| Compound | Symmetry | Case | Method | Remark | Result |
|---|---|---|---|---|---|
| reaction Si2H6* → 2 SiH3* on Co/Si-terminated CoSi(100) precovered with 1.9 (Cp) per nm² | - | supercell area of 1.56 nm² | rev-vdW-DF2 | not checked against measurements; it may split as it lands | reaction energy (each species adsorbed separately) -0.36 eV |
| SiH2I2 on the Si-terminated (10-12) surface of NbSi2 precovered with 6.5 Br/nm² | - | supercell area of 1.53 nm² | optB88-vdW//rev-vdW-DF2 | the same calculation in rev-vdW-DF2 missed its lab check on clean surfaces; the surface itself rearranges | adsorption energy (negative if bound) -0.60 eV |
| hydroxylated α-Al2O3(0001) slab carrying 15.3 bridging OH groups per square nanometre | - | reaction O-H* + (O)2GaEt* → (O)3Ga* + C2H6 (later ligand exchange; following O-H* + GaEt3 → O-GaEt2* + C2H6 and then O-H* + O-GaEt2* → (O)2GaEt* + C2H6; the grafted Ga is bonded to two O and one OH of the surface), cell area 1.37 nm² | rev-vdW-DF2//r2SCAN+rVV10 | r2SCAN+rVV10 missed its lab check on barriers | activation barrier 1.53 eV; reverse barrier (from the adsorbed products) 1.22 eV |
| Co(CH2CHCH2)(CO)3 on the Si-terminated (111) surface of CoSi2 precovered with 6.1 I/nm² | - | supercell area of 1.49 nm² | rev-vdW-DF2 | this method missed its lab check on clean surfaces; the search may have missed a lower arrangement of the layer | adsorption energy (negative if bound) -0.44 eV; change in adsorption energy from the clean surface (positive if weaker) 0.12 eV |
| ZnTe (F-43m) with Cl replacing 1.56% of the Te atoms (2.8×10²⁰ cm⁻³) | - | periodically repeated neutral impurity, at the pure host's r2SCAN+rVV10 lattice constants, SOC not included | LAK on r2SCAN geometries | not checked against measurements; the sampled k-points may miss some valleys | Fermi level above the conduction band edge (undoped host with as many electrons in jellium) 0.395 eV |
| GaN (gallium nitride) | - | complex of zinc replacing gallium and cadmium replacing gallium, charge 0, spin 1, about C1 symmetry, nucleus: Ga with 4 N at 1.93 to 1.95 Å, 4.8 Å from the atom with the most spin | HSE06 hybrid DFT | the isotropic part lacks core polarization | isotropic ⁶⁹Ga hyperfine coupling a -43.9 MHz; axial ⁶⁹Ga hyperfine coupling b (A∥ = a + 2b) 0.88 MHz |
| reaction Ru(EtCp)2* → Ru(cyclo[C(CH2CH2)CHCHCHCH])(EtCp)* + H* on Al/Ru-terminated RuAl(110) | - | - | harmonic transition-state theory on optB88-vdW//rev-vdW-DF2 | the same calculation in rev-vdW-DF2 missed its lab check on barriers | log10 of the forward rate constant in s⁻¹ (200 °C) 5.1; log10 of the forward rate constant in s⁻¹ (300 °C) 6.3; log10 of the forward rate constant in s⁻¹ (400 °C) 7.2; log10 of the reaction probability per collision from the gas (300 °C) -0.2 |
| Si–O scission in Si(OH)3-OH(aq) by F⁻(aq) | - | no further explicit waters, etchant at 1 mol/L, associative path | r2SCAN-D4/SMD//B3LYP-D4 | this method missed its lab check; the change with temperature is unreliable; with so few waters the barrier may be far off | log10 of the Eyring rate per bond in s⁻¹ (80 °C, 1 mol/L of etchant) 4.3 |
| amorphous Ga-Zn mixed oxide with a molar Ga-to-Zn ratio of 1:1 | - | Zn atom (bonded to 4 O; 3.19 Å from the defect) at an O vacancy (charge +2; the missing O was bonded to 1 Ga and 2 Zn; nearest metals Ga at 2.3 Å, Zn at 2.4 Å, Zn at 2.9 Å, Ga at 2.9 Å and Ga at 3.1 Å) | r2SCAN meta-GGA | not checked against measurements; a learned potential made the glass; without the cell's charged background, about 0.2 eV higher per unit of positive charge; with the core hole its sign may differ | initial-state Zn 1s binding-energy shift (relative to its element's mean in the defect-free film) -0.02 eV; initial-state Zn 1s binding-energy shift (relative to the same atom without the defect) -0.05 eV |
| transition state for acid hydrolysis of the Zr-O bond of Zr(OH)3-OZr(OH)3 (a ZrO2 cluster model) by H3O⁺ in water | - | 2 further explicit waters, etchant at 1 mol/L, hydrolysis; at this point: Zr-O breaks | B3LYP-D4/C-PCM | - | Zr-O distance (bond to the leaving group) 3.204 Å; magnitude of the imaginary frequency 96 cm-1 |
| ZnInGaO4 (indium gallium zinc oxide) | R3m | lead replacing zinc, modeled as ordered, q = +2 defects at 1E20/cm³, 300 K, single-mode relaxation-time approximation, no phonon scattering by electrons or holes | r2SCAN + T-matrix and Boltzmann transport | this method missed its lab check on dopants that give free carriers; the defect's scattering is probably a little low; the real, disordered material conducts heat much less well | phonon frequency (below which 50% of the heat is carried) 1.3 THz; phonon mean free path (below which 50% of the heat is carried) 200 nm |
| two-layer slab of CdI2-type PbBr2 stacked parallel as AbC AbC | - | stacking written from the bottom layer up, anion sites capitalized | rev-vdW-DF2 | not checked against measurements | computed band gap 2.59 eV |
| AlN(0001) with a full mixed monolayer on the first-layer Al atoms (75% OH, 25% H2O) | - | band of the Al-O stretch of OH2 bonded to Al (mixed with the motion of the slab's own bonds; 3 modes per cell), 1.0 nm² surface cell | DFT (PBEsol) | not checked against measurements; the slab has an unscreened polarization field; rough, from few k-points | infrared intensity (per cell, summed over both in-plane directions) 39 km/mol |
| Ta(CH3)2Cl3 + HCl → Ta(CH3)Cl4 + CH4 (gas-phase protonolysis) | - | - | PBE0-D3(BJ)//ωB97X-D3(BJ) | the same calculation in ωB97M-V missed its lab check on activation energies | activation enthalpy at 298 K (from separated reactants, singlet path) 20.0 kJ/mol |
| a-In–Ga–Zn–O with cation ratio In:Ga:Zn = 5:1:3 | - | Zn atom (with a share of the trapped electrons; neighbours O at 2.02, 2.02 and 2.04 Å; nearest metal In at 2.75 Å; 1.69 Å from the defect) at an O vacancy (charge 0; the missing O was bonded to 3 In and 1 Zn; nearest metals Zn at 1.7 Å, In at 2.0 Å, In at 2.2 Å, In at 2.8 Å and Zn at 3.0 Å) | r2SCAN meta-GGA | a learned potential made the glass; it may ionize in a larger cell | gain of s electrons in the atom's sphere (relative to the same atom without the defect) 0.06 |
| gas-phase reaction of RhH(CO)3 with H2S giving the oxidative-addition product RhH2(SH)(CO)3 | - | - | transition-state theory with Eckart tunneling on PBE0-D3(BJ)//ωB97X-D3(BJ) | the same calculation in ωB97M-V missed its lab check on rates; may be far slower at low pressure | log10 of the rate constant in cm³ molecule⁻¹ s⁻¹ (100 °C, high-pressure limit) -18.0; log10 of the rate constant in cm³ molecule⁻¹ s⁻¹ (200 °C, high-pressure limit) -17.1; log10 of the rate constant in cm³ molecule⁻¹ s⁻¹ (300 °C, high-pressure limit) -16.4; log10 of the rate constant in cm³ molecule⁻¹ s⁻¹ (400 °C, high-pressure limit) -15.9 |